Calculated properties

r2SCAN+rVV10 gives BuSH adsorbed on W(110), with half a layer of O in threefold hollows (2×1) (molecular adsorbate, areal density 0.88 nm⁻²) (remark: not checked against measurements; at best metastable, as a reacted form is lower in r2SCAN+rVV10) an adsorption energy (negative if bound) of -1.42 eV. ωB97M-V//r2SCAN+rVV10 predicts that atomic N adsorbed on bare rutile TiO2(110) (coverage 0.87 per nm²) (remark: not checked against measurements; depends on the slab's thickness; at best metastable, as a reacted form is lower in r2SCAN+rVV10) has an adsorption energy (negative if bound) of -0.93 eV and an E_ads (vs. ½ N2) of 4.08 eV. r2SCAN+rVV10//rev-vdW-DF2 gives AlH(CH3)2 on Al-terminated theta-phase CuAl2(001) with a preadsorbed CH3 density of 6.8 × 10¹⁴ cm⁻² (1.46 nm² surface supercell) (remark: the same calculation in rev-vdW-DF2 missed its lab check on clean surfaces; the surface itself rearranges; the layer rearranges into a higher form than its reference, and a lower one may exist) an adsorption energy E_ads (negative = bound) of -1.19 eV and an adsorption energy penalty vs. the clean surface (positive = weaker binding) of 0.52 eV. RPBE-D3//r2SCAN+rVV10 gives acetylacetone (enol) adsorbed on fluorinated rutile SnO2(110), with 4.7 terminal F and 4.7 bridging F per nm² (molecular adsorbate, areal density 0.78 nm⁻²) (remark: not checked against measurements; depends on the slab's thickness) an adsorption energy (negative if bound) of -0.55 eV. ωB97M-V//r2SCAN+rVV10 gives Si(OEt)4 adsorbed on 4H-SiC(0001), with one OH on each top Si atom (coverage 0.56 per nm², intact) (remark: not checked against measurements; an idealized termination) an adsorption energy (negative if bound) of -1.00 eV. HSE06-D3//r2SCAN+rVV10 predicts that SiMe3(NHSiMe3) adsorbed on bare α-Al2O3(0001) (molecular adsorbate, areal density 0.73 nm⁻²) (remark: not checked against measurements) has an adsorption energy (negative if bound) of -2.22 eV. rev-vdW-DF2 gives Mo(PF3)6 on Si-precovered (8.9 nm⁻²), Si-terminated Mo3Si(110) (2.03 nm² surface supercell) (remark: this method missed its lab check on clean surfaces) an adsorption energy E_ads (negative = bound) of -0.57 eV and an adsorption energy penalty vs. the clean surface (positive = weaker binding) of -0.09 eV. RPBE//rev-vdW-DF2 gives HCl adsorbed on Rh(111) with an Cl precoverage of 4.0 nm⁻² (1.01 nm² surface supercell) (remark: the same calculation in rev-vdW-DF2 missed its lab check on clean surfaces; an adsorbed state may be short-lived) an adsorption energy E_ads (negative = bound) of 0.30 eV and an adsorption energy penalty vs. the clean surface (positive = weaker binding) of 0.14 eV.